- Cu4Si2SeS5 [Cm]: r2SCAN heat of formation -0.51 eV atom⁻¹
- AgScSe2 [R3m]: r2SCAN+rVV10 heat of formation -1.26 eV atom⁻¹
- ThTiO4 [I41/a]: r2SCAN heat of formation -3.74 eV atom⁻¹
- LuYCo4 [F-43m]: r2SCAN heat of formation -0.14 eV atom⁻¹
- Ni4Be4P [R3m]: PBEsol heat of formation -0.47 eV atom⁻¹
- LiCuSb [P4/nmm]: r2SCAN heat of formation -0.35 eV atom⁻¹
- LiNi2Si [Fm-3m]: r2SCAN heat of formation -0.48 eV atom⁻¹
- WRe3C2 [P3m1]: r2SCAN heat of formation -0.04 eV atom⁻¹
- NaCuMn4Te6 [Cm]: r2SCAN heat of formation -0.47 eV atom⁻¹
- Ba2Sc2O5 [P4/mmm]: r2SCAN heat of formation -3.39 eV atom⁻¹
- In2Pb2Bi2Te [R-3m]: r2SCAN heat of formation -0.09 eV atom⁻¹
- LaNb2B6 [Immm]: r2SCAN heat of formation -0.60 eV atom⁻¹